Calculated properties

Q: What does TASK give for an O-vacancy defect near the Hf0.5Zr0.5O2(100) (orthorhombic)/SiO2 (amorphous) interface (0.6 Å deep in the a-SiO2 layer measured from interface 1, bonded to 1 Hf and 1 Si) (remark: one site in one model; a metastable level in HSE06; the same calculation in HSE06 missed its lab check)?
A: The thermodynamic transition level (+1/0) with respect to the valence band maximum of orthorhombic Hf0.5Zr0.5O2 is 2.33 eV.